{"compound": "rhombohedral MnMgLi2F6", "space_group": "R3, rhombohedral", "method": "r2SCAN+U", "magnetic polarization J [T]": 0.56}
{"compound": "orthorhombic GaCo5", "space_group": "Cmmm, orthorhombic", "method": "DFT-r2SCAN", "magnetic polarization J [T]": 1.55, "electron spin polarisation at ε_F [%]": -71}
{"compound": "K2PuO3", "space_group": "C2/m", "method": "r2SCAN+U", "magnetic polarization J [T]": 0.45}
{"compound": "Ba5NiAg", "space_group": "C2/c", "method": "DFT-r2SCAN", "magnetic polarization J [T]": 0.011, "electron spin polarisation at ε_F [%]": 23}
{"compound": "tetragonal Ti2LaSrO6", "space_group": "I-42m, tetragonal", "method": "r2SCAN+U", "magnetic polarization J [T]": 0.096, "electron spin polarisation at ε_F [%]": 100}
{"compound": "Fe2Rh", "space_group": "Cmcm", "method": "DFT-r2SCAN", "magnetic polarization J [T]": 2.12, "electron spin polarisation at ε_F [%]": -40}
{"compound": "rhombohedral Fe8Ta3Sc", "space_group": "R3m, rhombohedral", "method": "DFT-r2SCAN", "magnetic polarization J [T]": 1.09, "electron spin polarisation at ε_F [%]": 27}
{"compound": "monoclinic CuSb2Xe2F16", "space_group": "P21/c, monoclinic", "method": "r2SCAN+U+rVV10", "magnetic polarization J [T]": 0.033}